Simulation summary

Task: estimate the PW91 result for trigonal CdZnTe₂ in No. 156 (remark: doubtful: it includes the strain energy of another functional's geometry).
Answer: formation energy per atom -0.44 eV per atom

Q: What does PBE give for rhombohedral Y₃AlO₆ in No. 146?
A: The formation energy per atom is -3.35 eV per atom.